First-principles data

rev-vdW-DF2 gives the reaction Ru(dmbd)(CO)2* → Ru(CO)2* + dmbd* on Ru(10-15) (dmbd: 2,3-dimethylbutadiene) a Ru-C distance in the transition state (breaking bond) of 3.81 Å, a magnitude of the transition state's imaginary frequency (rigid slab) of 41 cm-1, a net Bader charge on the adsorbate in the transition state of -1.37 e and a zero-point correction to the forward barrier of -0.02 eV.
rev-vdW-DF2 predicts that the reaction Ru(CO)4* → Ru(CO)3* + CO* on Al-terminated RuAl(100) precovered with 3.7 C2H5 per nm² (simulation cell of 1.07 nm² in the surface plane) (remark: the layer rearranges into a higher form than its reference, and a lower one may exist) has a Ru-C distance in the transition state (breaking bond) of 2.76 Å, a magnitude of the transition state's imaginary frequency (rigid slab) of 55 cm-1, a net Bader charge on the adsorbate in the transition state of -2.47 e and a zero-point correction to the forward barrier of -0.02 eV.